DFT results

- supported Cu2 cluster on SiO2(101) in the α-cristobalite phase, terminated with 4.9 Si-H groups/nm², non-reacted adsorption configuration: rev-vdW-DF2 (remark: the same calculation in r2SCAN+rVV10 missed its lab check) energy of the heaped or upright form less the flat-lying form 0.00 eV
- amorphous In-Zn oxide (In:Zn = 1:1), O atom (bonded to 2 In and 2 Zn; 3.04 Å from the defect) at interstitial H (charge -1; as H on metal; nearest metals In at 1.8 Å, Zn at 2.3 Å, Zn at 2.6 Å, Zn at 2.7 Å and In at 3.2 Å): DFT (r2SCAN) (remark: not checked against measurements; a learned potential made the glass; usually not the lowest form at this charge; without the cell's charged background, about 0.2 eV higher per unit of positive charge; with the core hole its sign may differ) initial-state O 1s binding-energy shift (relative to its element's mean in the defect-free film) 0.22 eV, initial-state O 1s binding-energy shift (relative to the same atom without the defect) -0.12 eV
- gaseous AgF2, name: silver difluoride: CCSD(T)//ωB97X-D3(BJ) (remark: not checked against measurements; a ground state's spin is unsure) adiabatic ionization energy 12.50 eV
- single Si atom adsorbed on Ta(110): r2SCAN+rVV10 distance to the nearest Ta atom (at the easiest hop's saddle) 2.46 Å, height above the clean surface's outermost atom (at the easiest hop's saddle) 1.79 Å, Bader charge (at the easiest hop's saddle) -0.70 e, magnitude of its Hirshfeld spin moment (at the easiest hop's saddle) 0.00 μB
- transformation of SiH2F(SiH3) plus H2O2 into SiH2F(OSiH3) plus H2O under aqueous conditions, 1 M in pure H2O, no dissociation, no explicit solvent waters: ωB97M-V/C-PCM//B3LYP-D4 (remark: checked against only a few measurements) Gibbs energy of reaction at 25 °C -538.2 kJ/mol
- LiRh2Ge (No. 225): PBEsol + Boltzmann transport with electron-phonon scattering (remark: the same calculation in r2SCAN missed its lab check) phonon-limited resistivity at 295 K 3.36 μΩ cm, electron mean free path at 295 K, as ρλ over the phonon-limited resistivity 32.5 nm
- bare Cu(111), Cl atom (bonded to 3 Cu of the surface) of the adsorbed product of the step MoOCl4 → MoOCl3* + Cl*, coverage 1.14 per nm²: RPBE ΔSCF on r2SCAN+rVV10 geometries (remark: not checked against measurements; may be in another magnetic state; the product may have lower forms) core-level Cl 2p3/2 binding-energy shift (relative to Cl bonded to Mo in gaseous MoOCl4, after adding the adsorbate-free surface's work function) -2.80 eV
- single Mo-for-Si substitution 5.4 Å under the terminating Sc plane of ScSi(010), axes c < a < b: rev-vdW-DF2 (remark: this method missed its lab check on pure metals) substitution energy (Mo taken from solid Mo, Si returned to solid Si) 3.22 eV
- 2H-molybdenum(IV) telluride, Re replacing Mo: hybrid DFT (HSE06) emission width at 300 K (hole capture at charge 0) 0.26 eV
- GaN (P63mc), As on N's site at the threading mixed (a+c) dislocation, Burgers vector 1/3⟨11-23⟩, line along [0001], glide plane (1-100), lowest core structure found, one defect per 10.4 Å of line: HSE06 on r2SCAN geometries (remark: the same calculation in r2SCAN missed its lab check in Si; the core shifts or is rebuilt, so it depends on the defects' spacing; may not be converged with the cell's size; the clean core glided as it trapped holes) binding energy to the dislocation (positive if they attract, Fermi level 1 eV above the valence band) 4.71 eV, binding energy to the dislocation (positive if they attract, Fermi level 2.79 eV above the valence band) 4.05 eV
- Si-terminated TiSi(210) (lattice constants b < c < a) with adsorbed Ti(CH2): rev-vdW-DF2 net Bader charge on the adsorbate -0.23 e, work function change on adsorption (one adsorbate per 0.97 nm²) -0.88 eV, highest harmonic wavenumber of the adsorbate 2916 cm-1
- *SiH2CH2CHCH2 → *SiHCH2CHCH2 + *H on the Ni/Si-terminated NiSi(111) facet: harmonic transition-state theory on rev-vdW-DF2 (remark: this method missed its lab check on barriers; the surface itself rearranges; the barrier may be too low, as DFT didn't follow the whole path) log10 of the backward rate constant in s⁻¹ (300 °C, per site at unit coverages) 4.6
- gas-phase reaction TeMe(tBu) → TeMe + tBu: a collision-limit estimate on PBE0-D3(BJ) (remark: not checked against measurements; spin-orbit coupling is treated only roughly) log10 of an upper bound on the high-pressure rate constant in s⁻¹ (200 °C) -1.1, log10 of an upper bound on the high-pressure rate constant in s⁻¹ (300 °C) 2.4, log10 of an upper bound on the high-pressure rate constant in s⁻¹ (400 °C) 4.9
- amorphous InGaZnO4 (cooled at 3 K/ps), O atom (bonded to 2 In, 1 Ga and 1 Zn; 3.60 Å from the defect) at an O vacancy (charge 0; the missing O was bonded to 2 In, 1 Ga and 1 Zn; nearest metals Ga at 1.5 Å, Zn at 1.8 Å, In at 2.0 Å, In at 2.5 Å and Zn at 3.3 Å): HSE06 on r2SCAN geometries (remark: such values missed their lab check; a learned potential made the glass) quadrupole coupling C_Q of ¹⁷O 3.22 MHz
- reaction Hf(N(CH3)2)(NH)* → Hf(HN(CH3)2)N* on Hf/N-terminated HfN(100): harmonic transition-state theory on optB88-vdW//rev-vdW-DF2 (remark: the same calculation in rev-vdW-DF2 missed its lab check on barriers; the program warned about an electronic state) log10 of the forward rate constant in s⁻¹ (200 °C) -9.1, log10 of the forward rate constant in s⁻¹ (300 °C) -5.1, log10 of the forward rate constant in s⁻¹ (400 °C) -2.2, log10 of the backward rate constant in s⁻¹ (300 °C) 8.3
- w-aluminium nitride, As replacing Al, charge -3, spin 1/2, about C1 symmetry, nucleus: N with 4 Al at 1.86 to 1.94 Å, 3.17 Å from the atom with the most spin: hybrid DFT (HSE06) (remark: this charge is never the stable one) principal ¹⁴N hyperfine value (smallest in size) 17.4 MHz, principal ¹⁴N hyperfine value (middle in size) 17.5 MHz, principal ¹⁴N hyperfine value (largest in size) 23.1 MHz, core-polarization part of the isotropic ¹⁴N hyperfine coupling -1.46 MHz
- α-aluminium oxide, complex of Ge replacing Al and H in an interstitial position, charge +1, spin 1/2, about C1 symmetry, nucleus: O with 1 H at 0.99 Å and 3 Al at 1.90 to 2.08 Å, 2.45 Å from the atom with the most spin: hybrid DFT (HSE06) (remark: this charge is never the stable one) net p spin on the atom (in its PAW sphere) 0.013 electrons
- SiH3 adsorbed on Si-terminated NiSi2(111) precovered with 3.3 acac per nm², 1.54 nm² cell, acac: acetylacetonate: r2SCAN+rVV10//rev-vdW-DF2 (remark: the same calculation in rev-vdW-DF2 missed its lab check on clean surfaces; the clean surface's cell may differ in width) change in adsorption energy from the clean surface (positive if weaker) 0.26 eV
- glassy Ga2O3, O atom (neighbours Ga at 1.83 Å (which has 4 O), Ga at 1.91 Å (5 O), Ga at 1.94 Å (5 O)), non-defective cell, melt-quench realization 3: LAK ΔSCF on r2SCAN geometries (remark: not checked against measurements; a learned potential made the glass) core-level O 1s binding-energy shift (relative to its element's mean in the defect-free film) -0.25 eV
- gaseous ReS, name: rhenium monosulfide: B2GP-PLYP-D3(BJ)//ωB97X-D3(BJ) (remark: not checked against measurements; a ground state's spin is unsure; spin-contaminated) vertical ionization energy 8.17 eV, adiabatic ionization energy 8.10 eV
- SrGaGe (No. 194), r2SCAN-optimized geometry: PBEsol + Boltzmann transport with a constant mean free path (remark: the same calculation in r2SCAN missed its lab check; the mean Hall coefficient's sign depends on the scattering that is assumed) ordinary weak-field Hall coefficient at 295 K (negative if electron-like) (field along a) -1.45 ×10⁻¹⁰ m³/C, ordinary weak-field Hall coefficient at 295 K (negative if electron-like) (field along c) -2.23 ×10⁻¹⁰ m³/C, ordinary weak-field Hall coefficient at 295 K (negative if electron-like) (averaged over directions) -1.71 ×10⁻¹⁰ m³/C
- pre-reactive complex in the gas-phase reaction of MoOF4 with SiCl(OSiH3)3 to give MoOClF3 and SiF(OSiH3)3, singlet; second reactant: a molecular model of a chloride; surface modeled: silica: ωB97X-D3(BJ) entropy at 298 K and 1 bar relative to the separated reactants -207.5 J/(mol K), Mo-O distance (additional bond between the two reactants) 2.44 Å, Mo-O Mayer bond order (additional bond between the two reactants) 0.21, total Hirshfeld charge on the first reactant's atoms -0.02 e
- amorphous In-Ga-Zn-O (In:Ga:Zn = 3:1:2), O atom (bonded to 2 In, 1 Ga and 1 Zn at 1.81 to 2.48 Å), non-defective cell, melt-quench realization 2: DFT (r2SCAN) (remark: such values missed their lab check; a learned potential made the glass) quadrupole coupling C_Q of ¹⁷O -2.98 MHz, field-gradient asymmetry η 0.78
- HfO2 on Si(110) with an interfacial SiO2 layer, Si atom (bonded to 3 O at 1.61 to 1.68 Å and 1 Si at 2.36 Å; 1.4 Å from the defect's centre; 1.3 Å into the amorphous SiO2 from the SiO2/HfO2 interface nearest the channel's upper face) at an O vacancy (charge 0; 1.6 Å into the amorphous SiO2 from the SiO2/HfO2 interface nearest the channel's upper face) in a stack: HSE06 ΔSCF (remark: atoms' shifts narrowly missed their lab check; one small model of the interface; the frozen core made Si's shifts 12% too large in test molecules; includes this model's interface dipole) core-level Si 2p binding-energy shift (relative to the mean line inside the Si without the defect) 2.93 eV
- MnP-type RhSi(011) slab with one Cu-for-Si substitution 1.4 Å from its Si-terminated surface, indexed with b < a < c: RPBE on rescaled rev-vdW-DF2 geometries (remark: the same calculation in rev-vdW-DF2 missed its lab check on pure metals) substitution energy (Cu taken from solid Cu, Si returned to solid Si) 2.30 eV, segregation energy (from the like site 4.2 Å deep, negative if this site is favored) -0.09 eV
- the gas-phase ion-pair formation e⁻ + NiOI → NiI⁺ + O⁻ + e⁻: B2GP-PLYP-D3(BJ)//ωB97X-D3(BJ) (remark: not checked against measurements; a ground state's spin is unsure; an electronic state is unsure) thermochemical threshold energy at 0 K 10.23 eV
- Li3Al2 (No. 166), r2SCAN-optimized geometry: hybrid DFT (HSE06) product ρλ of resistivity and mean free path (constant mean free path, along a) 16.4 ×10⁻¹⁶ Ω m², product ρλ of resistivity and mean free path (constant mean free path, along c) 18.8 ×10⁻¹⁶ Ω m², product ρλ of resistivity and mean free path (constant mean free path, from the conductivity's mean over directions) 17.1 ×10⁻¹⁶ Ω m²
- gas-phase DEA reaction SiCl2Br2 + e⁻ → SiCl2Br + Br⁻: ωB97M-V//ωB97X-D3(BJ) (remark: not checked against measurements) thermochemical threshold energy at 0 K 0.62 eV
- Al_i in amorphous HfO2, charge state +1, averaged over cells: DFT (r2SCAN) (remark: a learned potential made the glass; charge or spin leaves the guest in some cells) Bader charge of Al (at the transition state of migration) 2.56 e, net spin moment (at the transition state of migration) 0 μB, distance from Al to its nearest atom (at the transition state of migration) 1.71 Å, strain energy of the glass (at the transition state of migration) 9.44 eV
- Si vacancy near the interface of SiO2 on 4H-SiC(11-20), 3.8 Å inside the 4H-SiC as measured from interface 2, site with 4 bonds to C: hybrid DFT (HSE06) (remark: one site in one model; the defect moves or rebonds away from this site; this method missed its lab check) vertical level above valence band of 4H-SiC (charge +2 to +1) 1.63 eV, relaxation energy after the vertical transition (charge +2 to +1) 0.37 eV, vertical level above valence band of 4H-SiC (charge +1 to +2) 0.88 eV, relaxation energy after the vertical transition (charge +1 to +2) 0.39 eV, mass-weighted displacement ΔQ between the charge states (+2/+1) 0.9 amu^½ Å
- Si-O bond breaking by HF2⁻(aq) in SiO2 modeled as a Si(OH)3-OSiH3 cluster, associative pathway, 2 additional explicit waters, etchant concentration 1 mol/L: ωB97M-V/SMD//B3LYP-D4 (remark: this method missed its lab check) electronic energy of the reactant complex relative to the separated reactants -54.9 kJ/mol, electronic energy of the first transition state relative to the separated reactants (Si-F forms) -24.1 kJ/mol, electronic energy of the first intermediate relative to the separated reactants (adduct) -39.4 kJ/mol, electronic energy of the second transition state relative to the separated reactants (H transfer) -32.6 kJ/mol, electronic energy of the second intermediate relative to the separated reactants (adduct) -34.7 kJ/mol, electronic energy of the third transition state relative to the separated reactants (Si-O breaks) -30.0 kJ/mol
- dissociative electron ionisation of an isolated SbOBr molecule into SbO⁺, atomic bromine and 2 outgoing electrons: CCSD(T)//ωB97X-D3(BJ) (remark: not checked against measurements) thermochemical threshold energy at 0 K 10.79 eV